{"compound": "surface reaction CH₂NH₂_ads → CH₂_ads + NH₂_ads over Mo(111)", "method": "r2SCAN+rVV10//rev-vdW-DF2", "remark": "the same calculation in rev-vdW-DF2 missed its lab check", "activation barrier from the adsorbed reactant [eV]": 0.92}
{"compound": "surface decomposition of Ru(CH₂)* to Ru* + CH₂* over Ru(0001)", "method": "RPBE//rev-vdW-DF2", "activation barrier from the adsorbed reactant [eV]": 0.31}